Calculated properties

| compound | symmetry | functional | bulk modulus [GPa] |
|---|---|---|---|
| Mg2Ga2Te5 | P-3m1 | r2SCAN+rVV10 | 32 |
| Ti3FeRu4 | P4/mmm | r2SCAN | 229 |
| TiGeVO6 | P42nm | r2SCAN+U | 232 |
| Y3HfRu4 | P4/mmm | r2SCAN | 137 |